Simulation summary

Calculations on Pt2Zn(001) surface (P2/m) with DFT-r2SCAN yield a surface energy of 1.52 J/m2.
With DFT-r2SCAN, we obtain for ZrTl2(111) surface (P4/mmm) a surface energy of 0.84 J/m2.
Calculations on CaTe2O5(110) surface (P42/nbc) with DFT-r2SCAN yield a surface energy of 0.57 J/m2.
Calculations on Zn2Sn2AsP3(310) surface (C2) with DFT-r2SCAN (remark: may be polar) yield a surface energy of 0.88 J/m2.
Calculations on ScPd7(110) surface (Fm-3m) with DFT-r2SCAN yield a surface energy of 1.76 J/m2.
Calculations on the (100) surface of Ba3HfO5 (P4/mmm) with DFT-r2SCAN yield a surface energy of 0.92 J/m2.
With DFT-r2SCAN, we obtain for Ni3Ga2Ge(10-11) surface (P63/mmc) (no spin) a surface energy of 1.66 J/m2.
With DFT-r2SCAN, we obtain for PtSbP(100) surface (P213) a surface energy of 1.07 J/m2.